Calculated properties

According to DFT-PBEsol, monoclinic BaZrAsPO8 [Cm, #8] (under biaxial strain of -2.4% in the (001) plane) (remark: without LO-TO splitting) has a highest-frequency Γ mode without LO–TO splitting of 1128 1/cm.